{"compound": "Nb2Pt", "space_group": "I4/mcm", "method": "PBEsol", "in-plane ρλ product [10⁻¹⁶ Ω m²]": 13.47, "ρλ along the c-axis [10⁻¹⁶ Ω m²]": 11.70, "Poisson's ratio (Hill)": 0.325, "vL (polycrystal) [km/s]": 5.354, "vt (polycrystal) [km/s]": 2.728, "ΘD (elastic) [K]": 351.6}
{"compound": "trigonal barium disilicide", "space_group": "P-3m1", "system": "(0001)-plane biaxial strain: +1.5%, cell clamped out of plane", "method": "r²SCAN", "in-plane ρλ product [10⁻¹⁶ Ω m²]": 26.95, "ρλ along the c-axis [10⁻¹⁶ Ω m²]": 38.61, "E_strained − E_unstrained [meV atom⁻¹]": 5.162, "mean in-plane stress (negative in compression) [GPa]": 2.109}
{"compound": "AuIn2Sn", "space_group": "I-4m2", "method": "PBEsol", "in-plane ρλ product [10⁻¹⁶ Ω m²]": 8.208, "ρλ along the c-axis [10⁻¹⁶ Ω m²]": 8.521}
{"compound": "MgRh2PdB", "space_group": "P4/mmm", "method": "PBEsol", "in-plane ρλ product [10⁻¹⁶ Ω m²]": 9.743, "ρλ along the c-axis [10⁻¹⁶ Ω m²]": 12.42, "Poisson's ratio (Hill)": 0.303, "vL (polycrystal) [km/s]": 5.894, "vt (polycrystal) [km/s]": 3.135, "ΘD (elastic) [K]": 437.3}
{"compound": "Zr2AlIn", "space_group": "I4/mmm", "system": "on the lattice of Zr2ZnIn", "method": "r²SCAN", "in-plane ρλ product [10⁻¹⁶ Ω m²]": 9.649, "ρλ along the c-axis [10⁻¹⁶ Ω m²]": 19.74}
{"compound": "Nb (niobium)", "system": "[001] axis strained uniaxially by +0.75%", "method": "PBEsol", "in-plane ρλ product [10⁻¹⁶ Ω m²]": 3.825, "ρλ along the c-axis [10⁻¹⁶ Ω m²]": 3.862, "E_strained − E_unstrained [meV atom⁻¹]": 0.582, "axial stress under uniaxial loading (tensile positive) [GPa]": 1.281}
{"compound": "MoPt4", "space_group": "I4/m", "method": "PBEsol", "in-plane ρλ product [10⁻¹⁶ Ω m²]": 11.84, "ρλ along the c-axis [10⁻¹⁶ Ω m²]": 12.04, "Poisson's ratio (Hill)": 0.313, "vL (polycrystal) [km/s]": 4.905, "vt (polycrystal) [km/s]": 2.561, "ΘD (elastic) [K]": 346.3}
{"compound": "HfV2C2", "space_group": "R-3m", "method": "PBEsol", "in-plane ρλ product [10⁻¹⁶ Ω m²]": 18.24, "ρλ along the c-axis [10⁻¹⁶ Ω m²]": 20.82, "Poisson's ratio (Hill)": 0.277, "vL (polycrystal) [km/s]": 6.548, "vt (polycrystal) [km/s]": 3.635, "ΘD (elastic) [K]": 536.2}
{"compound": "TaZn", "space_group": "P4/mmm", "method": "PBEsol", "in-plane ρλ product [10⁻¹⁶ Ω m²]": 8.081, "ρλ along the c-axis [10⁻¹⁶ Ω m²]": 21.89, "Poisson's ratio (Hill)": 0.302, "vL (polycrystal) [km/s]": 4.588, "vt (polycrystal) [km/s]": 2.443, "ΘD (elastic) [K]": 326.1}
{"compound": "TiTa2", "space_group": "I4/mmm", "method": "PBEsol", "in-plane ρλ product [10⁻¹⁶ Ω m²]": 4.174, "ρλ along the c-axis [10⁻¹⁶ Ω m²]": 5.574}
{"compound": "BaCaZnAu2", "space_group": "I-4m2", "method": "PBEsol", "in-plane ρλ product [10⁻¹⁶ Ω m²]": 18.47, "ρλ along the c-axis [10⁻¹⁶ Ω m²]": 14.09, "Poisson's ratio (Hill)": 0.386, "vL (polycrystal) [km/s]": 2.810, "vt (polycrystal) [km/s]": 1.211, "ΘD (elastic) [K]": 138.6}
{"compound": "PdAuSn", "space_group": "I4mm", "method": "PBEsol", "in-plane ρλ product [10⁻¹⁶ Ω m²]": 10.14, "ρλ along the c-axis [10⁻¹⁶ Ω m²]": 10.89, "Poisson's ratio (Hill)": 0.425}